Computed values

Within r2SCAN meta-GGA, V4Ga2N in I41/amd is found to have an unscreened plasma frequency of 1.99 eV, an rms Fermi velocity ⟨v_F²⟩^(1/2) of 2.09 ×10⁵ m/s, a bulk resistivity × electron mean free path of 28.3 ×10⁻¹⁶ Ω m², a minimum plasma frequency of 1.49 eV, a largest principal plasma frequency of 2.20 eV and a resistivity scaling figure of merit ρλ for the best axis of 23.4 ×10⁻¹⁶ Ω m². Within r2SCAN meta-GGA, YNi₂Tl in Pmma, No. 51 is found to have a real part of the dielectric constant at a wavelength of 633 nm of -5.0 and an imaginary part of the dielectric constant at a wavelength of 633 nm of 18.